crystal  system  functional  remark  result
amorphous In-Ga-O with In:Ga = 1:5  O atom (bonded to 1 In and 2 Ga; 2.70 Å from the defect) at interstitial H (charge -1; as a hydroxyl; nearest metals Ga at 2.6 Å, In at 2.7 Å, Ga at 2.8 Å, Ga at 3.1 Å and Ga at 3.2 Å)  LAK on r2SCAN geometries  such values missed their lab check; a learned potential made the glass; metals trap two of the electrons, and in HSE06 such forms are almost never as stable as charge +1; includes a lasting rearrangement of the glass  quadrupole coupling C_Q of ¹⁷O 5.11 MHz
amorphous In-Ga oxide (In:Ga = 1:2)  O atom (bonded to 1 In and 2 Ga; 3.20 Å from the defect) at an O vacancy (charge 0; the missing O was bonded to 3 Ga; nearest metals Ga at 1.5 Å, Ga at 1.6 Å, Ga at 2.6 Å, In at 3.1 Å and Ga at 3.4 Å)  LAK on r2SCAN geometries  such values missed their lab check; a learned potential made the glass  quadrupole coupling C_Q of ¹⁷O 4.24 MHz
amorphous In-Ga-Zn oxide (In:Ga:Zn = 3:1:1)  O atom (bonded to 3 In and 1 Zn; 3.87 Å from the defect) at an O vacancy with one H 2.7 Å away (charge -1; as H on metal; the missing O was bonded to 4 In; the metals nearest to the vacant site are In at 1.9 Å, In at 2.3 Å, In at 2.6 Å, In at 2.7 Å and In at 2.8 Å)  LAK on r2SCAN geometries  such values missed their lab check; a learned potential made the glass; it may ionize in a larger cell; metals trap two of the electrons, and in HSE06 such forms are almost never as stable as charge +1  quadrupole coupling C_Q of ¹⁷O 3.71 MHz
amorphous In-Zn-O with In:Zn = 1:2  O atom (bonded to 1 In and 3 Zn; 3.70 Å from the defect) at interstitial H (charge -1; as a hydroxyl; nearest metals Zn at 2.5 Å, Zn at 2.7 Å, In at 2.8 Å, Zn at 2.8 Å and In at 3.1 Å)  HSE06 on r2SCAN geometries  such values missed their lab check; a learned potential made the glass; it may ionize in a larger cell; metals trap two of the electrons, and in HSE06 such forms are almost never as stable as charge +1; includes a lasting rearrangement of the glass; the sign means little, as η is near 1  quadrupole coupling C_Q of ¹⁷O -2.94 MHz
amorphous In-Ga-Zn-O (In:Ga:Zn = 1:3:2)  O atom (bonded to 1 In and 2 Ga; 2.43 Å from the defect) at interstitial H (charge -1; as a hydroxyl; nearest metals Ga at 2.4 Å, Ga at 2.7 Å, Ga at 2.7 Å, In at 2.7 Å and In at 2.8 Å)  DFT (r2SCAN)  such values missed their lab check; a learned potential made the glass; metals trap two of the electrons, and in HSE06 such forms are almost never as stable as charge +1  quadrupole coupling C_Q of ¹⁷O 4.41 MHz; field-gradient asymmetry η 0.26
amorphous In-Zn-O with In:Zn = 2:1  O atom (bonded to 4 In at 2.15 to 2.28 Å), defect-free, quenched sample 7  r2SCAN with semicore states  such values missed their lab check; a learned potential made the glass  quadrupole coupling C_Q of ¹⁷O 2.26 MHz
amorphous Ga-Zn-O with Ga:Zn = 2:1  O atom (bonded to 3 Ga; 2.91 Å from the defect) at an O vacancy with one H 3.0 Å away (charge -1; as H on metal; the missing O was bonded to 2 Ga and 2 Zn; the metals nearest to the vacant site are Ga at 1.1 Å, Ga at 1.7 Å, Zn at 2.5 Å, Ga at 3.2 Å and Zn at 3.4 Å)  LAK on r2SCAN geometries  such values missed their lab check; a learned potential made the glass; metals trap two of the electrons; includes a lasting rearrangement of the glass  quadrupole coupling C_Q of ¹⁷O 4.47 MHz
amorphous In-Ga-Zn-O (In:Ga:Zn = 3:2:1)  O atom (bonded to 4 In; 3.63 Å from the defect) at an O vacancy (charge 0; the missing O was bonded to 3 In and 1 Zn; nearest metals In at 1.9 Å, Zn at 1.9 Å, In at 2.1 Å, In at 3.2 Å and Zn at 3.5 Å)  HSE06 on r2SCAN geometries  such values missed their lab check; a learned potential made the glass; it may ionize in a larger cell  quadrupole coupling C_Q of ¹⁷O 2.54 MHz
amorphous Ga-Zn-O with Ga:Zn = 1:1  O atom (bonded to 2 Ga and 1 Zn; 3.64 Å from the defect) at an O vacancy (charge 0; the missing O was bonded to 2 Ga and 1 Zn; nearest metals Ga at 1.5 Å, Ga at 1.6 Å, Zn at 2.3 Å, Zn at 3.3 Å and Ga at 3.6 Å)  DFT (r2SCAN)  such values missed their lab check; a learned potential made the glass  quadrupole coupling C_Q of ¹⁷O -4.83 MHz; field-gradient asymmetry η 0.57
amorphous Ga2O3  O atom (bonded to 2 Ga; 3.78 Å from the defect) at an O vacancy (charge 0; the missing O was bonded to 3 Ga; nearest metals Ga at 1.4 Å, Ga at 1.7 Å, Ga at 2.5 Å, Ga at 3.3 Å and Ga at 3.4 Å)  HSE06 on r2SCAN geometries  such values missed their lab check; a learned potential made the glass  quadrupole coupling C_Q of ¹⁷O 5.65 MHz
amorphous In-Zn-O with In:Zn = 5:1  O atom (bonded to 2 In and 2 Zn; 3.31 Å from the defect) at an O vacancy (charge +2; the missing O was bonded to 2 In and 1 Zn; nearest metals Zn at 2.3 Å, In at 2.3 Å, In at 2.5 Å, Zn at 3.0 Å and Zn at 3.1 Å)  DFT (r2SCAN)  such values missed their lab check; a learned potential made the glass  quadrupole coupling C_Q of ¹⁷O 2.54 MHz; field-gradient asymmetry η 0.86
amorphous In-Ga-Zn-O (In:Ga:Zn = 2:1:1)  O atom (bonded to 3 In; to 4 In without the defect; 3.22 Å from the defect) at an O vacancy holding two H (charge +2; as one H on metal and a hydroxyl; the missing O was bonded to 1 In, 2 Ga and 1 Zn; nearest metals Ga at 1.7 Å, Zn at 2.0 Å, In at 2.2 Å, Ga at 2.9 Å and In at 3.8 Å)  HSE06 on r2SCAN geometries  such values missed their lab check; a learned potential made the glass  quadrupole coupling C_Q of ¹⁷O 2.46 MHz
amorphous In-Zn-O with In:Zn = 1:3  O atom (bonded to 2 In and 2 Zn; 3.74 Å from the defect) at interstitial H (charge -1; as H on metal; nearest metals Zn at 1.6 Å, Zn at 1.7 Å, Zn at 2.0 Å, Zn at 2.6 Å and Zn at 3.4 Å)  DFT (r2SCAN)  such values missed their lab check; a learned potential made the glass; usually not the lowest form at this charge  quadrupole coupling C_Q of ¹⁷O 2.07 MHz; field-gradient asymmetry η 0.79
amorphous In-Ga-Zn-O (In:Ga:Zn = 1:3:6)  O atom (bonded to 2 Ga and 1 Zn at 1.83 to 2.07 Å), defect-free, quenched sample 6  r2SCAN with semicore states  such values missed their lab check; a learned potential made the glass  quadrupole coupling C_Q of ¹⁷O 5.83 MHz
amorphous In-Zn-O with In:Zn = 1:5  O atom (bonded to 4 Zn; 3.48 Å from the defect) at an O vacancy holding one H (charge +1; as H on metal; the missing O was bonded to 4 Zn; nearest metals Zn at 1.9 Å, Zn at 2.0 Å, Zn at 2.1 Å, Zn at 3.1 Å and Zn at 3.1 Å)  DFT (r2SCAN)  such values missed their lab check; a learned potential made the glass  quadrupole coupling C_Q of ¹⁷O 1.54 MHz; field-gradient asymmetry η 0.31
amorphous Ga-Zn-O with Ga:Zn = 5:1  O atom (bonded to 3 Ga and 1 Zn at 1.85 to 2.04 Å), defect-free, quenched sample 4  r2SCAN with semicore states  such values missed their lab check; a learned potential made the glass; the sign means little, as η is near 1  quadrupole coupling C_Q of ¹⁷O -2.99 MHz
a-InGaZnO₄ (cooling rate 3 K/ps)  O atom (bonded to 1 In, 1 Ga and 2 Zn; 2.96 Å from the defect) at an O vacancy holding one H (charge -1; as H on metal; the missing O was bonded to 2 Ga and 2 Zn; nearest metals Ga at 1.6 Å, Zn at 1.7 Å, Zn at 2.0 Å, Ga at 2.5 Å and Zn at 3.4 Å)  LAK on r2SCAN geometries  such values missed their lab check; a learned potential made the glass; it may ionize in a larger cell; metals trap two of the electrons, and in HSE06 such forms are almost never as stable as charge +1  quadrupole coupling C_Q of ¹⁷O 2.39 MHz
amorphous In-Ga-Zn-O (In:Ga:Zn = 1:4:1)  O atom (bonded to 3 Ga and 1 Zn; 2.96 Å from the defect) at interstitial H (charge -1; as H on metal; nearest metals Ga at 1.7 Å, Zn at 1.8 Å, Ga at 2.8 Å, Ga at 3.0 Å and Ga at 3.1 Å)  HSE06 on r2SCAN geometries  such values missed their lab check; a learned potential made the glass; usually not the lowest form at this charge  quadrupole coupling C_Q of ¹⁷O 3.94 MHz
amorphous Ga-Zn-O with Ga:Zn = 1:5  O atom (bonded to 3 Zn; 2.36 Å from the defect) at interstitial H (charge -1; as a hydroxyl; nearest metals Ga at 2.4 Å, Zn at 2.6 Å, Zn at 2.7 Å, Zn at 2.8 Å and Zn at 2.8 Å)  DFT (r2SCAN)  such values missed their lab check; a learned potential made the glass; metals trap two of the electrons, and in HSE06 such forms are almost never as stable as charge +1; includes a lasting rearrangement of the glass  quadrupole coupling C_Q of ¹⁷O 4.54 MHz; field-gradient asymmetry η 0.53
amorphous In2O3  O atom (bonded to 4 In; 3.97 Å from the defect) at an O vacancy (charge +2; the missing O was bonded to 3 In; nearest metals In at 2.2 Å, In at 2.4 Å, In at 2.6 Å, In at 3.0 Å and In at 3.4 Å)  LAK on r2SCAN geometries  such values missed their lab check; a learned potential made the glass  quadrupole coupling C_Q of ¹⁷O 1.91 MHz
amorphous In-Ga-O with In:Ga = 1:1  O atom (bonded to 2 In and 1 Ga; 2.97 Å from the defect) (the lower in coupling of 2 such) at an O vacancy (charge +2; the missing O was bonded to 1 In and 2 Ga; nearest metals Ga at 1.7 Å, Ga at 1.8 Å, In at 2.1 Å, Ga at 2.9 Å and Ga at 3.2 Å)  DFT (r2SCAN)  such values missed their lab check; a learned potential made the glass; includes a lasting rearrangement of the glass  quadrupole coupling C_Q of ¹⁷O 5.42 MHz; field-gradient asymmetry η 0.50
amorphous In-Ga-Zn oxide (In:Ga:Zn = 2:1:2)  O atom (bonded to 4 In at 2.16 to 2.21 Å), defect-free, quenched sample 6  LAK on r2SCAN geometries  such values missed their lab check; a learned potential made the glass  quadrupole coupling C_Q of ¹⁷O 2.01 MHz
amorphous In-Ga-Zn oxide (In:Ga:Zn = 4:1:1)  O atom (bonded to 2 In and 1 Ga; 2.72 Å from the defect) at interstitial H (charge -1; as H on metal; nearest metals Zn at 1.6 Å, In at 2.4 Å, Ga at 2.9 Å, In at 3.0 Å and In at 3.0 Å)  HSE06 on r2SCAN geometries  such values missed their lab check; a learned potential made the glass; usually not the lowest form at this charge  quadrupole coupling C_Q of ¹⁷O 3.49 MHz
amorphous In-Ga oxide (In:Ga = 2:1)  O atom (bonded to 2 In and 2 Ga; to 1 In and 2 Ga without the defect; 3.17 Å from the defect) at an O vacancy holding two H (charge +2; as one H on metal and a hydroxyl; the missing O was bonded to 2 In and 2 Ga; nearest metals Ga at 1.8 Å, Ga at 1.9 Å, In at 2.7 Å, In at 3.2 Å and Ga at 3.5 Å)  DFT (r2SCAN)  such values missed their lab check; a learned potential made the glass; includes a lasting rearrangement of the glass  quadrupole coupling C_Q of ¹⁷O 3.72 MHz; field-gradient asymmetry η 0.25
amorphous In-Ga oxide (In:Ga = 3:1)  O atom (bonded to 3 In and 1 Ga at 1.90 to 2.34 Å), defect-free, quenched sample 8  LAK on r2SCAN geometries  such values missed their lab check; a learned potential made the glass  quadrupole coupling C_Q of ¹⁷O -2.61 MHz
amorphous In-Ga-Zn-O (In:Ga:Zn = 1:2:1)  O atom (bonded to 1 In, 1 Ga and 2 Zn; 3.32 Å from the defect) at interstitial H (charge +1; as a hydroxyl; nearest metals In at 2.6 Å, Zn at 2.7 Å, In at 2.8 Å, Zn at 2.9 Å and In at 3.0 Å)  HSE06 on r2SCAN geometries  such values missed their lab check; a learned potential made the glass; the sign means little, as η is near 1  quadrupole coupling C_Q of ¹⁷O 3.38 MHz
amorphous In-Ga-Zn-O (In:Ga:Zn = 5:1:6)  O atom (bonded to 2 In and 2 Zn; 3.05 Å from the defect) at interstitial H (charge -1; as a hydroxyl; nearest metals In at 2.6 Å, In at 2.6 Å, In at 2.6 Å, Ga at 2.7 Å and Zn at 2.9 Å)  HSE06 on r2SCAN geometries  such values missed their lab check; a learned potential made the glass; it may ionize in a larger cell; metals trap two of the electrons, and in HSE06 such forms are almost never as stable as charge +1; includes a lasting rearrangement of the glass  quadrupole coupling C_Q of ¹⁷O 2.93 MHz
amorphous Ga-Zn-O with Ga:Zn = 1:2  O atom (bonded to 1 Ga and 3 Zn; 2.92 Å from the defect) at an O vacancy holding one H (charge -1; as H on metal; the missing O was bonded to 2 Ga and 1 Zn; nearest metals Zn at 1.8 Å, Ga at 1.9 Å, Ga at 2.1 Å, Zn at 2.7 Å and Ga at 3.4 Å)  DFT (r2SCAN)  such values missed their lab check; a learned potential made the glass; metals trap two of the electrons, and in HSE06 such forms are almost never as stable as charge +1  quadrupole coupling C_Q of ¹⁷O -1.53 MHz; field-gradient asymmetry η 0.66
amorphous In-Ga-Zn-O (In:Ga:Zn = 2:1:3)  O atom (bonded to 1 In and 3 Zn; 3.72 Å from the defect) at interstitial H (charge +1; as a hydroxyl; nearest metals In at 2.4 Å, Zn at 2.4 Å, Zn at 2.5 Å, Zn at 2.6 Å and Zn at 2.7 Å)  HSE06 on r2SCAN geometries  such values missed their lab check; a learned potential made the glass  quadrupole coupling C_Q of ¹⁷O 1.37 MHz
amorphous In-Ga-Zn-O (In:Ga:Zn = 1:1:2)  O atom (bonded to 2 Ga and 1 Zn; 2.77 Å from the defect) at an O vacancy (charge 0; the missing O was bonded to 2 Ga and 1 Zn; nearest metals Ga at 1.5 Å, Ga at 1.7 Å, Zn at 2.0 Å, Zn at 3.5 Å and Ga at 3.6 Å)  HSE06 on r2SCAN geometries  such values missed their lab check; a learned potential made the glass  quadrupole coupling C_Q of ¹⁷O 5.13 MHz